| formula | case | functional | remark | Hf 5d contribution to the orbital occupied by the extra electron at the optimized anion geometry [%] | Hf 6s contribution to the orbital occupied by the extra electron at the optimized anion geometry [%] | H 1s contribution to the orbital occupied by the extra electron at the optimized anion geometry [%] | share of the attached electron's orbital in the relaxed anion not accounted for by the isolated atoms' occupied shells [%] | √⟨r²⟩ of the excess-electron orbital at the anion's equilibrium structure [Å] |
|---|---|---|---|---|---|---|---|---|
| gaseous Hf(GeH3)(NMe2)3 | name: tris(dimethylamido)(germyl)hafnium | ωB97M-V//ωB97X-D3(BJ) | the ion is at best metastable | 65 | 11 | 6 | 9 | 2.1 |